Calculated properties

In3Zn3Co3Zr2Hf (Imm2), ε_biax = +1% in the (001) plane
functional: HSE06
remark: doubtful: the gap is so narrow that the bands may be crossed or inverted
computed direct band gap: 0.376 eV

2H-SiC
functional: PBEsol
lowest zone-center optical phonon frequency (negative if imaginary): 253.4 cm^-1

ordered Rb0.5Li0.5GaS2 (I-4)
functional: r2SCAN+D3(BJ)
remark: doubtful
hole effective mass m_h* harmonically averaged over directions: 1.091 m_e

Y3Sc2GaN6 (C2/m), on the lattice of Y3Sc2InN6
functional: LDA
computed E_gap: 0.4 eV